Computed values

At the PET-OMat-S (machine-learned potential) level, C1 Gd3 [Immm] shows a V/N of 26 Å³ per atom.
According to HISS, Cr2 Ni1 O6 Sn1 [R3] has a calculated bandgap energy of 5.6 eV.
At the r²SCAN level, Ag2 Pb1 Si1 Te4 [I-42m] shows a frequency of the lowest Γ-point optical mode (negative values denote imaginary frequencies) of 10.30 cm⁻¹.
According to r²SCAN, As3 Ga5 In1 Sb3 [P3m1] (biaxially strained by +1.6% in the (0001) plane) (remark: without LO-TO splitting) has a highest optical phonon frequency at Γ of 250 cm⁻¹.
At the GGA-PBEsol level, Cd3 Mg2 Se2 Te3 [Imm2] (remark: doubtful) shows an ε(0) of 10.
At the ωB97X level, Al3 In1 O6 [R-3] shows a calculated lowest direct band-gap energy E_dir of 10.88 eV.
At the HSEsol level, Al2 As3 B1 [P3m1] shows a calculated lowest direct band-gap energy E_dir of 1.175 eV.
According to r²SCAN, Co1 Cu8 Ni3 [P-3m1] has a V/N of 11 Å³ per atom.
At the PET-MAD-S 1.6 (machine-learned potential) level, Ga2In3As3Sb2 [Imm2] shows a frequency of the lowest Γ-point optical mode (negative values denote imaginary frequencies) of 35.47 cm⁻¹.
According to HSE, In1 P1 [P6_3/mmc] has a calculated bandgap energy of 0.0 eV. When In1 P1 (zincblende, F-43m) is measured, the band gap is 1.42 eV (0 K).
At the PET-OMAD-S (machine-learned potential) level, Al4 As4 Ga1 N1 [I-4] shows a V/N of 20 Å³ per atom.
At the HSE level, Br3 Cs1 Pb1 [I4/mcm] shows a calculated bandgap energy of 2.5 eV.
At the r²SCAN level, CaCuP [P63/mmc] shows a V/N of 18 Å³ per atom.
At the rev-vdW-DF2 level, D022 TiAl3 [I4/mmm] shows a V/N of 16 Å³ per atom.
At the PET-MAD-S 1.6 (machine-learned potential) level, Ge5 Si1 Sn2 [Cm] (biaxially strained by +1% in the (001) plane) shows a frequency of the lowest Γ-point optical mode (negative values denote imaginary frequencies) of 52.36 cm⁻¹.
At the rVV10 level, α-As2Se3 (-2% axial strain in the [001] direction) shows a frequency of the lowest Γ-point optical mode (negative values denote imaginary frequencies) of 14.17 cm⁻¹.
At the rev-vdW-DF2 level, TiSi [P4/mmm] shows a V/N of 14 Å³ per atom.
According to r2SCAN+D3(BJ), O6 Ra2 Ti1 Zr1 [Fm-3m] has a calculated bandgap energy of 2.8 eV.
According to PET-OMat-S (machine-learned potential), As1 Cu3 Se4 [P-43m] has a polycrystalline longitudinal sound velocity of 3.979 km/s, a transverse acoustic velocity vT in polycrystalline form of 1.751 km/s and a θD from the mean sound velocity of 209.6 K. Experiment gives As1 Cu3 Se4 (I-42m) a longitudinal speed of sound of 3.5 km/s (298 K, ultrasound) and a transverse speed of sound of 2.1 km/s (298 K, ultrasound). Experiment gives As1 Cu3 Se4 (sphalerite, F-43m) a Debye temperature of 169 K.
At the r²SCAN level, As1 Cl2 F2 Rb1 [C2] shows an ε(0) of 7.
According to GGA-PBEsol, Br2 I4 Ir1 Li1 Rb2 [C2/m] has an average high-frequency dielectric constant of 4.226 and a n∞ (orientational average) of 2.056.
According to PET-OMat-S+D3(BJ) (machine-learned potential), Hg2 Mg2 S1 Se3 [P3m1] has a V/N of 27 Å³ per atom.
At the r2SCAN+D3(BJ) level, tetradymite-type Sb2SeTe2 (at 4 GPa) shows a (V − V0)/V0 of -8.743 %.
According to HSE12s+SOC, Al2 Au1 Ni1 [R3m] has a calculated bandgap energy of 0.0 eV.